First-principles data

Task: estimate the r²SCAN+rVV10 result for an unsupported 8-cation-layer (011) slab cleaved from ferroelectric o-HfO2 (Pca21) (bulk polarization along c, N in place of O on the positive termination and H⁺ bound to the negative one, 1 of each per 37 Å² cell) (remark: not checked against measurements; sensitive to the arrangement of H; the k-mesh can miss a band edge).
Answer: bulk-referenced electron affinity (positive polarization face) 1.45 eV and E_ea relative to the bulk conduction-band edge (negatively polarised face) 1.16 eV

Q: What does r²SCAN+rVV10 give for an unsupported 4-cation-layer (010) slab cleaved from ferroelectric o-Hf0.5Zr0.5O2 (Pca21) (polar axis c, Hf and Zr in alternate planes, in-plane lattice relaxed, with areas as cut, bare) (remark: not checked against measurements; the k-mesh can miss a band edge)?
A: The χ (bulk CBM, two-surface average) is 3.30 eV.

Q: What does r²SCAN+rVV10 give for a free-standing (-101) film of 8 cation layers cut from monoclinic (P21/c) ZrO2 (at +1.5% biaxial strain, bare) (remark: not checked against measurements; the k-mesh can miss a band edge)?
A: The χ (bulk CBM, two-surface average) is 2.39 eV.

Q: What does r²SCAN+rVV10 give for a free-standing brookite TiO2 nanosheet with (001) faces and 6 cation layers (indexed using lattice constants 9.2 × 5.4 × 5.1 Å, uncoated, variable-cell relaxation in plane, as-cut area basis) (remark: not checked against measurements; the k-mesh can miss a band edge)?
A: The χ (bulk CBM, two-surface average) is 4.78 eV.